α-quartz silicon dioxide, Ag interstitial, charge +2, spin 1/2, about C2 symmetry, nucleus: O with 2 Si at 1.64 to 1.66 Å and 1 Ag at 2.41 Å, 2.41 Å from the atom with the most spin, mean of 2 alike | HSE06 | net p spin on the atom (in its PAW sphere): 0.048 electrons
baddeleyite-type hafnium dioxide, Ni-on-Hf substitution, charge +2, spin 1, about C1 symmetry, nucleus: O with 1 Ni at 2.01 Å and 3 Hf at 2.19 to 2.58 Å, 2.96 Å from the atom with the most spin | HSE06 (remark: a lower, rearranged state exists) | net p spin on the atom (in its PAW sphere): 0.075 electrons
beta-silicon nitride, complex of a P-on-Si substitution and a H interstitial, charge -1, spin 1/2, about C1 symmetry, nucleus: N with 3 Si at 1.72 to 1.74 Å, 3.0 Å from the atom with the most spin | HSE06 (remark: this charge is never the stable one) | net p spin on the atom (in its PAW sphere): 0.021 electrons
α-aluminium oxide, Al monovacancy, charge +2, spin 3/2, about C1 symmetry, nucleus: O with 4 Al at 1.86 to 2.06 Å, 2.29 Å from the atom with the most spin | HSE06 (remark: a lower, rearranged state exists; the state is in doubt) | net p spin on the atom (in its PAW sphere): 0.129 electrons
monoclinic HZO (space group Pc), Ga-on-Hf substitution, polar orthorhombic phase, Hf and Zr in alternate (001) planes, charge +1, spin 1, about C1 symmetry, nucleus: O with 1 Ga at 2.01 Å, 1 Zr at 2.35 Å and 1 Hf at 2.47 Å, with the most spin | HSE06 (remark: a lower, rearranged state exists) | net p spin on the atom (in its PAW sphere): 0.716 electrons